formula  system  method  remark  quadrupole coupling C_Q of ¹⁷O [MHz]
amorphous InGaZnO4 of low density (4.75 g/cm³)  O atom (bonded to 2 In and 1 Ga; 2.96 Å from the defect) at an O vacancy (charge +2; the missing O was bonded to 2 In and 1 Zn; nearest metals In at 2.5 Å, Zn at 2.6 Å, In at 2.7 Å, Ga at 3.3 Å and Ga at 3.6 Å)  LAK on r2SCAN geometries  such values missed their lab check; a learned potential made the glass; the structure isn't a minimum in HSE06; includes a lasting rearrangement of the glass  4.62